DFT results

According to r²SCAN on r²SCAN+rVV10 geometries, a surface Ru atom (bonded to 9 Ru, and to C and Co of the adsorbate; level with the adsorbate-free surface's top heavy atom) beside intact adsorbed Co(CO)3(NO) on clean (0001) surface of ruthenium (adsorbed at an areal density of 0.99/nm²) (remark: partly dissociated, with a bond stretched by over 18%) has a Bader charge of Ru (ground state) of 0.05 e and a Bader charge of Ru (with the core hole, counting its charge) of -0.26 e.